* Ca$_4$NbO$_4$ in I4/mmm, tetragonal: r2SCAN crystal density 4.06 g/cm3, energy relative to competing phases 72 meV per atom, cohesion energy 5.69 eV atom⁻¹, density of states at the Fermi level 0.12 per eV per atom
* Na$_6$Mg$_2$Al$_2$HfSnO$_{12}$ in C2, monoclinic: r2SCAN crystal density 4.71 g/cm3, energy relative to competing phases 40 meV per atom, cohesion energy 5.12 eV atom⁻¹
* Ba$_2$BiCuO$_6$ in Fm$\bar{3}$m, cubic: r²SCAN+U crystal density 7.67 g/cm3, energy relative to competing phases 51 meV per atom, density of states at the Fermi level 0.07 per eV per atom
* neodymium oxytelluride (Nd$_2$O$_2$Te) in I4/mmm, tetragonal: r2SCAN crystal density 6.97 g/cm3, energy relative to competing phases -183 meV per atom
* LiBaAgTe2 in I-4m2: r²SCAN+rVV10 crystal density 5.85 g/cm3, energy relative to competing phases 26 meV per atom, cohesion energy 3.60 eV atom⁻¹
* VSbI$_2$ in P$\bar{3}$m1, trigonal: r²SCAN+rVV10 crystal density 5.30 g/cm3, energy relative to competing phases 25 meV per atom, cohesion energy 3.27 eV atom⁻¹
* CsPt3O6 in Cmcm: r2SCAN crystal density 7.58 g/cm3, energy relative to competing phases 25 meV per atom, cohesion energy 4.25 eV atom⁻¹
* Hf$_2$O$_3$S in P2$_1$/c, monoclinic: r2SCAN crystal density 9.62 g/cm3, energy relative to competing phases 72 meV per atom, cohesion energy 7.27 eV atom⁻¹
* LaReOsSi$_2$ in I$\bar{4}$m2, tetragonal: r2SCAN crystal density 10.43 g/cm3, energy relative to competing phases 86 meV per atom, cohesion energy 6.37 eV atom⁻¹, density of states at the Fermi level 0.79 per eV per atom
* lithium metavanadate (LiVO$_3$) in C2/c, monoclinic: r²SCAN+U crystal density 2.73 g/cm3, energy relative to competing phases -6 meV per atom [experiment: density 3.0005 g/cm³ (monoclinic)]
* Nb3In in Pm-3n: r2SCAN crystal density 8.75 g/cm3, energy relative to competing phases 33 meV per atom, cohesion energy 5.48 eV atom⁻¹, density of states at the Fermi level 1.62 per eV per atom
* ZnTl2B2O5 in C2/c, #15: r2SCAN crystal density 6.26 g/cm3, energy relative to competing phases 45 meV per atom, cohesion energy 5.08 eV atom⁻¹
* PdHfTi$_2$S$_6$ in R$\bar{3}$, rhombohedral: r2SCAN crystal density 5.00 g/cm3, energy relative to competing phases 28 meV per atom, cohesion energy 5.19 eV atom⁻¹, density of states at the Fermi level 0.22 per eV per atom
* MgIn4ON4 in Imm2: r²SCAN+rVV10 crystal density 6.22 g/cm3, energy relative to competing phases 86 meV per atom, cohesion energy 4.08 eV atom⁻¹
* CsHf12Sb6P6Te3 in P31m: r²SCAN+rVV10 crystal density 8.37 g/cm3, energy relative to competing phases 67 meV per atom, cohesion energy 5.56 eV atom⁻¹, density of states at the Fermi level 0.34 per eV per atom
* Rb$_2$Na$_3$InO$_4$ in Pnnm, orthorhombic: r²SCAN+rVV10 crystal density 4.05 g/cm3, energy relative to competing phases -24 meV per atom, cohesion energy 3.48 eV atom⁻¹
* BaSc4ReOsSb in Cmcm: r²SCAN+rVV10 crystal density 7.09 g/cm3, energy relative to competing phases 78 meV per atom, cohesion energy 5.32 eV atom⁻¹, density of states at the Fermi level 0.63 per eV per atom
* La$_{27}$As$_{22}$Te$_7$ in C2/m, monoclinic: r²SCAN+rVV10 crystal density 5.95 g/cm3, energy relative to competing phases 33 meV per atom, cohesion energy 5.37 eV atom⁻¹, density of states at the Fermi level 0.09 per eV per atom
* Tb$_{14}$As$_4$Se$_{15}$ in P1, triclinic: r²SCAN+rVV10 crystal density 6.69 g/cm3
* ordered Na$_{0.75}$Li$_{0.25}$CdAlP$_2$ in P1, triclinic: r2SCAN crystal density 3.50 g/cm3, energy relative to competing phases 26 meV per atom, cohesion energy 3.09 eV atom⁻¹
* Sc$_2$HgB$_3$ in P$\bar{3}$m1, trigonal: r2SCAN crystal density 6.89 g/cm3, cohesion energy 5.25 eV atom⁻¹, density of states at the Fermi level 0.446 per eV per atom
* Cs$_3$Ir$_2$H$_9$ in R$\bar{3}$c, rhombohedral: r2SCAN crystal density 5.01 g/cm3, energy relative to competing phases 30 meV per atom, cohesion energy 3.03 eV atom⁻¹
* Ni8OSe15 in Cm: r2SCAN crystal density 6.43 g/cm3, energy relative to competing phases 83 meV per atom, cohesion energy 3.55 eV atom⁻¹, density of states at the Fermi level 0.11 per eV per atom
* YRu$_2$Zn$_{20}$ in Fd$\bar{3}$m, cubic: r2SCAN crystal density 7.64 g/cm3, energy relative to competing phases 8 meV per atom, cohesion energy 2.21 eV atom⁻¹, density of states at the Fermi level 0.30 per eV per atom
* NbMoTe$_3$I in C2/m, monoclinic: r²SCAN+rVV10 crystal density 7.06 g/cm3, energy relative to competing phases 17 meV per atom, cohesion energy 4.08 eV atom⁻¹, density of states at the Fermi level 0.22 per eV per atom
* wurtzite lithium fluoride: r2SCAN crystal density 2.19 g/cm3, cohesion energy 4.37 eV atom⁻¹ [experiment: LiF (Fm-3m): density 2.638 g/cm³ (single crystal, 298 K); LiF (NaCl type, Fm-3m): cohesive energy 4.42 eV per atom]
* RbY$_2$AsS$_2$ in P$\bar{3}$m1, trigonal: r2SCAN crystal density 4.18 g/cm3, energy relative to competing phases 6 meV per atom, cohesion energy 5.00 eV atom⁻¹
* hexagonal niobium disilicide: r2SCAN crystal density 5.67 g/cm3, energy relative to competing phases -125 meV per atom, cohesion energy 5.78 eV atom⁻¹, density of states at the Fermi level 0.34 per eV per atom [experiment: density 5.66 g/cm³ (C40)]
* MoSi$_{14}$PN$_{32}$ in P1, triclinic: r2SCAN crystal density 4.48 g/cm3, energy relative to competing phases 461 meV per atom, cohesion energy 5.22 eV atom⁻¹
* FeCoSi$_2$ in Fm$\bar{3}$m, cubic: r2SCAN crystal density 6.86 g/cm3, energy relative to competing phases 105 meV per atom, cohesion energy 4.97 eV atom⁻¹, density of states at the Fermi level 0.33 per eV per atom
* SiSe2 in Pna21: r2SCAN crystal density 3.92 g/cm3, energy relative to competing phases 47 meV per atom, cohesion energy 3.72 eV atom⁻¹ [experiment: SiSe2 (Ibam): density 3.65 g/cm³; SiSe2 (phase not stated): cohesive energy 3.61 eV per atom (heats of formation)]
* Fe2Pt3Bi in I4/mmm: r2SCAN crystal density 14.14 g/cm3, energy relative to competing phases 33 meV per atom, cohesion energy 5.05 eV atom⁻¹, density of states at the Fermi level 0.61 per eV per atom